compound, symmetry, case, functional, result
Hf2ZrTiN4, Cm, +1.5% biaxial strain in the (010) plane, PET-OMAD-S (machine-learned potential), strain energy per atom 6.907 meV per atom; average in-plane stress (tensile positive) 6.637 GPa
AlScCu2O4, P-6m2, "biaxial ε_∥ = +1.5%, (11-20) plane", PBEsol, strain energy per atom 5.662 meV per atom; average in-plane stress (tensile positive) 5.521 GPa
GaAlB4N6, Pm, "biaxial ε_∥ = -1%, (001) plane", PBEsol, strain energy per atom 3.344 meV per atom; average in-plane stress (tensile positive) -6.904 GPa
half-Heusler yttrium platinum bismuthide, -, +1.6% uniaxial strain parallel to [001], PBEsol, strain energy per atom 2.194 meV per atom; σ_uniaxial (tensile > 0) 1.816 GPa